At the transition-state theory on r²SCAN+rVV10 with PBEsol's prefactor level, a single W adatom on the Ru(0001) surface whose outermost layer is one-quarter Ag (remark: not checked against measurements; the slab's magnetism may be an artefact; the added element's arrangement is assumed) shows a single-path hopping rate in the most favourable direction at 25 °C of 7.1e-31 s⁻¹, a single-path hopping rate in the most favourable direction at 100 °C of 2.6e-22 s⁻¹, a single-path hopping rate in the most favourable direction at 250 °C of 1.5e-12 s⁻¹ and a single-path hopping rate in the most favourable direction at 400 °C of 3.7e-07 s⁻¹.

According to transition-state theory on RPBE with r²SCAN+rVV10's prefactor, an isolated Ti adatom on Cu(110) under 1.5% biaxial compressive strain (remark: not checked against measurements; only a scale, as the barrier is under 3 kT) has a single-path hopping rate in the most favourable direction at 400 °C of 1.9e+11 s⁻¹.